DFT results

perovskite SrTiO3 with 3 Ba for Sr in 4 formula units, lowest arrangement found, (110) film at 0% biaxial strain, space group Pm, pseudocubic axes a ≤ b by LDA (remark: not checked against measurements; for one orientation of the dopants; omits the quantum motion that keeps real SrTiO3 non-polar; includes local shifts around the defects) -> mean Ti polar displacement ⟨u_a⟩ 0.065 Å, mean polar off-centring of titanium along the b axis 0.065 Å, site-averaged Ti polar displacement δ_c 0.063 Å
a (110) superlattice of rutile TiO2 and SiO2, 1 and 3 cation planes in turn, stress-free, space group Pmm2, the ideal rutile cell's axes a ≤ b by GGA-PBEsol (remark: not checked against measurements; its symmetry isn't settled; undoped rutile TiO2 comes out much too soft) -> mean Ti polar displacement ⟨u_a⟩ 0.000 Å, mean polar off-centring of titanium along the b axis 0.000 Å, site-averaged Ti polar displacement δ_c 0.071 Å, polarization estimated from nominal ionic charges 5.9 μC cm⁻²
Ruddlesden-Popper Sr3Ti2O7 with 4 Sr replaced by Ca per 2 formula units, lowest arrangement found, stress-free, space group Cmc21, the ideal Ruddlesden-Popper cell's axes a ≤ b by LDA (remark: not checked against measurements; includes local shifts around the defects) -> mean Ti polar displacement ⟨u_a⟩ 0.053 Å, mean polar off-centring of titanium along the b axis 0.053 Å, site-averaged Ti polar displacement δ_c 0.000 Å
perovskite BaTiO3 with 6 Sn for Ti in 8 formula units, one quasi-random cell, stress-free, space group P4mm, pseudocubic axes a ≤ b ≤ c by r2SCAN+rVV10 (remark: not checked against measurements; includes local shifts around the defects) -> mean Ti polar displacement ⟨u_a⟩ 0.000 Å, mean polar off-centring of titanium along the b axis 0.000 Å, site-averaged Ti polar displacement δ_c 0.150 Å, polarization estimated from nominal ionic charges 6.2 μC cm⁻²
rutile TiO2 with 2 Pb_Ti and 2 V_O per 8-f.u. cell, most stable configuration found, cell and ions fully relaxed, Cm symmetry, ideal rutile axes (a ≤ b) by r2SCAN+rVV10 (remark: not checked against measurements; the rutile cell is probably only metastable; the rutile cell is partly reconstructed; undoped rutile TiO2 comes out much too soft; includes local shifts around the defects) -> mean Ti polar displacement ⟨u_a⟩ 0.018 Å, mean polar off-centring of titanium along the b axis 0.018 Å, site-averaged Ti polar displacement δ_c 0.096 Å
4-formula-unit SrTiO3 perovskite supercell with 1 Hf substituted for Ti, (111) film clamped to the lattice of SrRuO3, space group P1, pseudocubic axes a ≤ b ≤ c by r2SCAN+rVV10 (remark: not checked against measurements; for one orientation of the dopants; omits the quantum motion that keeps real SrTiO3 non-polar; includes local shifts around the defects) -> mean Ti polar displacement ⟨u_a⟩ 0.011 Å, mean polar off-centring of titanium along the b axis 0.014 Å, site-averaged Ti polar displacement δ_c 0.067 Å
rutile TiO2 with 1 Al for Ti and 1 F for O in 8 formula units, lowest arrangement found, (101) film clamped to the lattice of IrO2, space group P1, the ideal rutile cell's axes by LDA (remark: not checked against measurements; for one orientation of the dopants; undoped rutile TiO2 comes out much too soft; includes local shifts around the defects) -> mean Ti polar displacement ⟨u_a⟩ 0.004 Å, mean polar off-centring of titanium along the b axis 0.007 Å, site-averaged Ti polar displacement δ_c 0.051 Å, polarization estimated from nominal ionic charges 8.7 μC cm⁻²
Al-doped SrTiO3 perovskite with 1 Al on Ti sites and 1 interstitial hydrogen per 8 f.u., most favorable arrangement found, cell and ions relaxed, space group P1, referred to pseudo-cubic axes a ≤ b ≤ c by LDA (remark: not checked against measurements; omits the quantum motion that keeps real SrTiO3 non-polar; includes local shifts around the defects) -> mean Ti polar displacement ⟨u_a⟩ 0.010 Å, mean polar off-centring of titanium along the b axis 0.056 Å, site-averaged Ti polar displacement δ_c 0.000 Å
rutile TiO2 with 1 O replaced by S in a supercell of 8 formula units, stress-free, space group Cm, the ideal rutile cell's axes a ≤ b by r2SCAN+rVV10 (remark: not checked against measurements; undoped rutile TiO2 comes out much too soft; includes local shifts around the defects) -> mean Ti polar displacement ⟨u_a⟩ 0.110 Å, mean polar off-centring of titanium along the b axis 0.100 Å, site-averaged Ti polar displacement δ_c 0.000 Å
perovskite SrTiO3 with 1 Hf for Ti in 4 formula units, (001) film at +3% biaxial strain, space group P2, pseudocubic axes a ≤ b by r2SCAN+rVV10 (remark: not checked against measurements; for one orientation of the dopants; omits the quantum motion that keeps real SrTiO3 non-polar; includes local shifts around the defects) -> mean Ti polar displacement ⟨u_a⟩ 0.135 Å, mean polar off-centring of titanium along the b axis 0.135 Å, site-averaged Ti polar displacement δ_c 0.000 Å
anatase TiO2 supercell of 8 formula units with 1 Ti replaced by Ca and 1 O vacancy, configuration: lowest energy found, stress: zero, space group: Cm, axes: ideal anatase with a ≤ b by GGA-PBEsol (remark: not checked against measurements; the anatase cell is probably only metastable; includes local shifts around the defects) -> mean Ti polar displacement ⟨u_a⟩ 0.000 Å, mean polar off-centring of titanium along the b axis 0.033 Å, site-averaged Ti polar displacement δ_c 0.004 Å
rutile-phase TiO2 doped substitutionally with 1 Ca in place of Ti and interstitially with 2 H per 8 formula units, most stable configuration found, cell and ions fully relaxed, Cm symmetry, ideal rutile axes (a ≤ b) by GGA-PBEsol (remark: not checked against measurements; undoped rutile TiO2 comes out much too soft; includes local shifts around the defects) -> mean Ti polar displacement ⟨u_a⟩ 0.041 Å, mean polar off-centring of titanium along the b axis 0.015 Å, site-averaged Ti polar displacement δ_c 0.000 Å, polarization estimated from nominal ionic charges 7.6 μC cm⁻²
rutile TiO2, (100) film strained 25% of the way to the lattice of IrO2, space group P42nm, the ideal rutile cell's axes by GGA-PBEsol (remark: not checked against measurements; functionals disagree on whether it's polar; undoped rutile TiO2 comes out much too soft) -> mean Ti polar displacement ⟨u_a⟩ 0.000 Å, mean polar off-centring of titanium along the b axis 0.000 Å, site-averaged Ti polar displacement δ_c 0.091 Å
perovskite SrTiO3 with 1 Zn for Ti and 2 Nb for Ti in 8 formula units, lowest arrangement found, stress-free, space group P1, pseudocubic axes a ≤ b ≤ c by r2SCAN+rVV10 (remark: not checked against measurements; functionals give different space groups; omits the quantum motion that keeps real SrTiO3 non-polar; includes local shifts around the defects) -> mean Ti polar displacement ⟨u_a⟩ 0.027 Å, mean polar off-centring of titanium along the b axis 0.022 Å, site-averaged Ti polar displacement δ_c 0.052 Å
rutile TiO2 with 5 Ti replaced by Zr in a supercell of 8 formula units, Imm2, one SQS realization at zero stress, a ≤ b in the ideal rutile setting by GGA-PBEsol (remark: not checked against measurements; undoped rutile TiO2 comes out much too soft; includes local shifts around the defects) -> mean Ti polar displacement ⟨u_a⟩ 0.124 Å, mean polar off-centring of titanium along the b axis 0.124 Å, site-averaged Ti polar displacement δ_c 0.000 Å
perovskite BaTiO3 with 6 Ca for Ba in 8 formula units, one quasi-random cell, stress-free, space group P42mc, pseudocubic axes a ≤ b ≤ c by r2SCAN+rVV10 (remark: not checked against measurements; the perovskite cell's tilts and polarity may come from its cation order; includes local shifts around the defects) -> mean Ti polar displacement ⟨u_a⟩ 0.000 Å, mean polar off-centring of titanium along the b axis 0.000 Å, site-averaged Ti polar displacement δ_c 0.162 Å
rutile TiO2 with 1 Y for Ti and 1 interstitial Li in 8 formula units, lowest arrangement found, stress-free, space group P1, the ideal rutile cell's axes a ≤ b by LDA (remark: not checked against measurements; undoped rutile TiO2 comes out much too soft; includes local shifts around the defects) -> mean Ti polar displacement ⟨u_a⟩ 0.034 Å, mean polar off-centring of titanium along the b axis 0.048 Å, site-averaged Ti polar displacement δ_c 0.015 Å
8-formula-unit CaTiO3 perovskite supercell with 1 Y substituted for Ca and 1 Al for Ti, single SQS, zero stress, space group P1, pseudocubic axes with a ≤ b ≤ c by LDA (remark: not checked against measurements; includes local shifts around the defects) -> mean Ti polar displacement ⟨u_a⟩ 0.005 Å, mean polar off-centring of titanium along the b axis 0.008 Å, site-averaged Ti polar displacement δ_c 0.014 Å
rutile TiO2 with 1 Zr for Ti in 8 formula units, (001) film at +2% biaxial strain, space group P1, the ideal rutile cell's axes a ≤ b by GGA-PBEsol (remark: not checked against measurements; functionals disagree on how polar it is; undoped rutile TiO2 comes out much too soft; includes local shifts around the defects) -> mean Ti polar displacement ⟨u_a⟩ 0.041 Å, mean polar off-centring of titanium along the b axis 0.013 Å, site-averaged Ti polar displacement δ_c 0.001 Å
rutile-phase TiO2 doped substitutionally with 1 Dy in place of Ti and interstitially with 1 H per 8 formula units, lowest-energy configuration found, relaxed to zero stress, space group P1, parent rutile axes with a ≤ b by r2SCAN+rVV10 (remark: not checked against measurements; undoped rutile TiO2 comes out much too soft; includes local shifts around the defects) -> mean Ti polar displacement ⟨u_a⟩ 0.078 Å, mean polar off-centring of titanium along the b axis 0.050 Å, site-averaged Ti polar displacement δ_c 0.012 Å
rutile-phase TiO2 doped substitutionally with 1 Al in place of Ti and interstitially with 1 H per 16 formula units, lowest-energy configuration found, relaxed to zero stress, space group P1, parent rutile axes with a ≤ b by r2SCAN+rVV10 (remark: not checked against measurements; the rutile cell can't hold a distortion that may lower it; undoped rutile TiO2 comes out much too soft; includes local shifts around the defects) -> mean Ti polar displacement ⟨u_a⟩ 0.032 Å, mean polar off-centring of titanium along the b axis 0.004 Å, site-averaged Ti polar displacement δ_c 0.003 Å
TiO2 in the rutile structure with Y on 2 of the Ti sites and 1 O site left vacant in 16 formula units, lowest-energy configuration found, relaxed to zero stress, space group P1, parent rutile axes with a ≤ b by GGA-PBEsol (remark: not checked against measurements; the rutile cell is partly reconstructed; the rutile cell can't hold a distortion that may lower it; undoped rutile TiO2 comes out much too soft; includes local shifts around the defects) -> mean Ti polar displacement ⟨u_a⟩ 0.056 Å, mean polar off-centring of titanium along the b axis 0.049 Å, site-averaged Ti polar displacement δ_c 0.032 Å
rutile TiO2 with 4 Ti replaced by Zr in a supercell of 8 formula units, SQS, no configurational averaging, zero stress, space group: Cm, axes: ideal rutile cell, a ≤ b by r2SCAN+rVV10 (remark: not checked against measurements; its symmetry isn't settled; undoped rutile TiO2 comes out much too soft; includes local shifts around the defects) -> mean Ti polar displacement ⟨u_a⟩ 0.041 Å, mean polar off-centring of titanium along the b axis 0.041 Å, site-averaged Ti polar displacement δ_c 0.029 Å
neodymium- and tantalum-doped TiO2 anatase (1 Nd and 1 Ta in place of titanium in 8 formula units), lowest-energy configuration found, zero stress, space group P1, axes of the ideal anatase cell with a ≤ b by GGA-PBEsol (remark: not checked against measurements; includes local shifts around the defects) -> mean Ti polar displacement ⟨u_a⟩ 0.021 Å, mean polar off-centring of titanium along the b axis 0.024 Å, site-averaged Ti polar displacement δ_c 0.070 Å
periodic (110) heterostructure of alternating SrTiO3 and BaTiO3 perovskite layers, 1 and 1 cation planes in turn, stress-free, space group Pm, pseudocubic axes a ≤ b by r2SCAN+rVV10 (remark: not checked against measurements; omits the quantum motion that keeps real SrTiO3 non-polar) -> mean Ti polar displacement ⟨u_a⟩ 0.089 Å, mean polar off-centring of titanium along the b axis 0.089 Å, site-averaged Ti polar displacement δ_c 0.039 Å
periodic (001) heterostructure of alternating SrTiO3 and CaZrO3 perovskite layers, 1 and 1 cation planes in turn, stress-free, space group Pc, pseudocubic axes a ≤ b by GGA-PBEsol (remark: not checked against measurements; omits the quantum motion that keeps real SrTiO3 non-polar) -> mean Ti polar displacement ⟨u_a⟩ 0.125 Å, mean polar off-centring of titanium along the b axis 0.125 Å, site-averaged Ti polar displacement δ_c 0.094 Å
8-formula-unit SrTiO3 perovskite supercell with 4 Sn substituted for Ti, single SQS, zero stress, space group P1, pseudocubic axes with a ≤ b ≤ c by LDA (remark: not checked against measurements; omits the quantum motion that keeps real SrTiO3 non-polar; includes local shifts around the defects) -> mean Ti polar displacement ⟨u_a⟩ 0.008 Å, mean polar off-centring of titanium along the b axis 0.041 Å, site-averaged Ti polar displacement δ_c 0.040 Å
TiO2 in the rutile structure with Al on 2 of the Ti sites and 1 O site left vacant in 8 formula units, most stable configuration found, (001)-oriented film, +2% in-plane biaxial strain, Cm symmetry, axes of the ideal rutile cell, a ≤ b by LDA (remark: not checked against measurements; undoped rutile TiO2 comes out much too soft; includes local shifts around the defects) -> mean Ti polar displacement ⟨u_a⟩ 0.045 Å, mean polar off-centring of titanium along the b axis 0.045 Å, site-averaged Ti polar displacement δ_c 0.039 Å, polarization estimated from nominal ionic charges 13.7 μC cm⁻²
perovskite BaTiO3, (001) film clamped to the lattice of SrMoO3, space group Cm, pseudocubic axes a ≤ b by r2SCAN+rVV10 (remark: not checked against measurements) -> mean Ti polar displacement ⟨u_a⟩ 0.059 Å, mean polar off-centring of titanium along the b axis 0.059 Å, site-averaged Ti polar displacement δ_c 0.162 Å
rutile (100) TiO2/GeO2 SL, 2 and 2 cation planes in turn, stress-free, space group Pmn21, the ideal rutile cell's axes by r2SCAN+rVV10 (remark: not checked against measurements; undoped rutile TiO2 comes out much too soft) -> mean Ti polar displacement ⟨u_a⟩ 0.000 Å, mean polar off-centring of titanium along the b axis 0.030 Å, site-averaged Ti polar displacement δ_c 0.000 Å, polarization estimated from nominal ionic charges 5.3 μC cm⁻²
PbTiO3 perovskite, (001) thin film at a biaxial misfit strain of 0%, Amm2 symmetry, a ≤ b in pseudocubic notation by GGA-PBEsol (remark: not checked against measurements) -> mean Ti polar displacement ⟨u_a⟩ 0.182 Å, mean polar off-centring of titanium along the b axis 0.182 Å, site-averaged Ti polar displacement δ_c 0.000 Å
anatase TiO2 co-doped with 2 Ga on Ti and 2 Cl on O sites per 8 formula units, lowest-energy configuration found, zero stress, space group P21, axes of the ideal anatase cell with a ≤ b by LDA (remark: not checked against measurements; the anatase cell is probably only metastable; includes local shifts around the defects) -> mean Ti polar displacement ⟨u_a⟩ 0.003 Å, mean polar off-centring of titanium along the b axis 0.003 Å, site-averaged Ti polar displacement δ_c 0.000 Å, polarization estimated from nominal ionic charges 5.8 μC cm⁻²